Calculated properties

[RPBE//rev-vdW-DF2] Ru(10-15): SiHOC(CH3)(CHC(CH3)(O))* -> SiOC(CH3)(CHC(CH3)(O))* + H* (remark: a bond is so stretched that an adsorbate may be little more than its pieces): activation energy (E_a) relative to the adsorbed reactant state = 0.26 eV